Calculated properties

Compound; System; Functional; Remark; Result
clean W(110); "H2O adsorbed on a full inhibitor layer of 1-hexyne (bound by BuCCH → C6H9* + ½ H2; 5.4 per nm²), 1.48 nm² supercell, gas pressure 10 Pa"; transition-state theory on optB88-vdW//r2SCAN+rVV10; r2SCAN+rVV10 missed its lab check on layers' densities and losses; lg θ_eq for molecular adsorption at 250 °C, with no reactions considered -7.3
OH-terminated amorphous SiO2 (4.1 OH nm⁻²); "MoCl5 adsorbed on a full inhibitor layer of (dimethylamino)dimethyl(3,3,3-trifluoropropyl)silane (bound by SiMe2(C2H4CF3)(NMe2) + H* → SiC5H10F3* + C2H7N; 2.1 per nm²), less one molecule per cell,, 1.45 nm² supercell, gas pressure 10 Pa"; transition-state theory on optB88-vdW//r2SCAN+rVV10; "not checked against measurements; one patch of a glass that a learned potential made; the slab has a lower form; with estimated vibrations"; lg θ_eq for molecular adsorption at 400 °C, with no reactions considered -6.0
clean Ru(0001); "(2,4-dimethylpentadienyl)(ethylcyclopentadienyl)ruthenium adsorbed on a full inhibitor layer of ethanol (bound by EtOH → C2H5O* + ½ H2; 5.7 per nm²), 1.57 nm² supercell, gas pressure 10 Pa"; transition-state theory on optB88-vdW//r2SCAN+rVV10; "not checked against measurements; with estimated vibrations"; lg θ_eq for molecular adsorption at 250 °C, with no reactions considered -8.4
amorphous HfO2 with 6.7 OH per nm²; "trimethylgallium adsorbed on a full inhibitor layer of aniline (bound by aniline + OH* → C6H6N* + H2O; 4.2 per nm²), less one molecule per cell,, 1.19 nm² cell, gas at 10 Pa"; transition-state theory on ωB97M-V//r2SCAN+rVV10; "not checked against measurements; one patch of a glass that a learned potential made; with estimated vibrations"; lg θ_eq for molecular adsorption at 250 °C, with no reactions considered -5.4
clean TiN (100) facet; "tricarbonyl(trimethylenemethane)ruthenium adsorbed on a full inhibitor layer of methanesulfonic acid (bound by MeSO3H → CH3SO3* + ½ H2; 5.6 per nm²), less one molecule per cell,, 1.78 nm² supercell, gas pressure 10 Pa"; transition-state theory on rev-vdW-DF2//r2SCAN+rVV10; "not checked against measurements; its electronic state is in doubt; with estimated vibrations"; lg θ_eq for molecular adsorption at 250 °C, with no reactions considered -8.1
clean Cu(111); "bis(acetylacetonato)dicarbonylruthenium adsorbed on a full inhibitor layer of aniline (bound by aniline → C6H6N* + ½ H2; 5.4 per nm²), less one molecule per cell,, 1.48 nm² supercell, gas pressure 10 Pa"; transition-state theory on optB88-vdW//r2SCAN+rVV10; "not checked against measurements; with estimated vibrations"; lg θ_eq for molecular adsorption at 250 °C, with no reactions considered -8.2